{"compound": "As4Cs4HfTi", "space_group": "No. 23", "method": "r²SCAN+rVV10", "net spin moment [Bohr magnetons per atom]": 0.0}
{"compound": "CHf2Mg4", "space_group": "No. 164", "method": "r2SCAN", "net spin moment [Bohr magnetons per atom]": 0.0}
{"compound": "Al2Bi2O3Sr3", "space_group": "No. 190", "method": "r²SCANh", "net spin moment [Bohr magnetons per atom]": 0.0}
{"compound": "LiN2Ta", "space_group": "No. 166", "method": "r2SCAN", "net spin moment [Bohr magnetons per atom]": 0.0}
{"compound": "Nd28C2O41", "space_group": "P3", "method": "r2SCAN", "remark": "4f moments left out", "net spin moment [Bohr magnetons per atom]": 0.0}
{"compound": "ordered In0.8Ga0.2As", "space_group": "No. 82", "method": "HSEsol", "net spin moment [Bohr magnetons per atom]": 0.0}
{"compound": "InPbTi2", "space_group": "No. 123", "method": "r2SCAN", "net spin moment [Bohr magnetons per atom]": 0.0}
{"compound": "Al5Rb2Ru12Sb2Zr9", "space_group": "No. 115", "method": "r2SCAN", "net spin moment [Bohr magnetons per atom]": 0.0}
{"compound": "Ru3Sn4Sb3", "space_group": "Im-3m", "method": "r2SCAN", "net spin moment [Bohr magnetons per atom]": 0.0}
{"compound": "GeO33Sn7W8", "space_group": "No. 1", "method": "r²SCAN+U", "net spin moment [Bohr magnetons per atom]": 0.0}
{"compound": "CaP2Si", "space_group": "No. 122", "method": "r2SCAN", "net spin moment [Bohr magnetons per atom]": 0.0}
{"compound": "Cs2Hg3C22", "space_group": "Cmmm", "method": "r2SCAN", "net spin moment [Bohr magnetons per atom]": 0.0}